Computed values

crystal  system  method  remark  E_TS − E(separated reactants) [eV]  barrier height measured from the adsorbed state [eV]
amorphous SiO2 film surface with an areal OH density of 4.1/nm²  reaction O-[C6H15Si]* + MoCl5 → O-MoCl4* + [C6H15Si]Cl at a full inhibitor layer of (tert-butyl)(dimethylamino)dimethylsilane (bound by SiMe2(tBu)(NMe2) + H* → SiC6H15* + C2H7N; 2.1 per nm²), 1.45 nm² surface unit cell  rev-vdW-DF2//r²SCAN+rVV10  not checked against measurements; a higher saddle may lie on the way; one patch of a glass that a learned potential made; the slab has a lower form  2.49  3.14